Calculated properties

LaMo2B2 in I4/mmm was studied in PBEsol, where its bulk modulus equals 115 GPa.